Ga26PbGeAs26 (space group #160); r²SCANh; calculated bandgap energy 1.23 eV
NiHfW3O12 (space group P213); hybrid DFT (HSE06); calculated bandgap energy 5.19 eV
PbB4O7 (space group #31); DD-RSH-CAM with spin-orbit coupling; calculated bandgap energy 6.37 eV
Rb2BaO2 (space group #166); hybrid DFT (HSE06); calculated bandgap energy 1.96 eV
CdSe2 (space group Pnnm); r²SCAN+rVV10; calculated bandgap energy 0.38 eV
Sr6Ca3Sn7Se16 (space group Pm-3n); hybrid DFT (HSE06); calculated bandgap energy 0.60 eV
Ag2O3 (space group #43); hybrid DFT (HSE06); calculated bandgap energy 1.75 eV
Cu8P2S5 (space group #31); hybrid DFT (HSE06); calculated bandgap energy 1.05 eV
ordered Ga0.2Al0.8P (space group #36); hybrid DFT (HSE06); calculated bandgap energy 2.54 eV
ordered Hg0.25Zn2.75Ga0.5Al0.5S4Cl (space group #81); hybrid DFT (HSE06); calculated bandgap energy 2.88 eV
CsInSe2 (space group #15); hybrid DFT (HSE06); calculated bandgap energy 2.95 eV [lab value: CsInSe2 (phase not stated): band gap 2.81 eV]
SrMg9Pd3 (space group #12); DFT (r2SCAN); calculated bandgap energy 0.00 eV
GdZr6MoO16 (space group #5); hybrid DFT (HSE06); calculated bandgap energy 1.89 eV
KSiH3S (space group C2/m); hybrid DFT (HSE06); calculated bandgap energy 4.76 eV
WMo2Te6 (space group P21/m); r²SCAN+rVV10; calculated bandgap energy 0.00 eV
InClF2 (space group #154); hybrid DFT (HSE06); calculated bandgap energy 4.14 eV
BaAgTeF (space group P4/mmm); G0W0 with spin-orbit coupling; calculated bandgap energy 1.73 eV
Ga7AlSb8 (space group F-43m); HSE06 with spin-orbit coupling; calculated bandgap energy 0.69 eV
Ca3Al2Si3O12 garnet; hybrid DFT (HSE06); calculated bandgap energy 7.08 eV
Ga2SbAsSe2 (space group #156); hybrid DFT (HSE06); calculated bandgap energy 1.58 eV
Pd9B2 (space group #162); DFT (r2SCAN); calculated bandgap energy 0.00 eV
AgPH2S (space group P21/c); hybrid DFT (HSE06); calculated bandgap energy 3.02 eV
Ba23ZnSb8(BO3)8 (space group #156); HSEsol; calculated bandgap energy 1.57 eV
Zr2PdC (space group #63); DFT (PBEsol); calculated bandgap energy 0.00 eV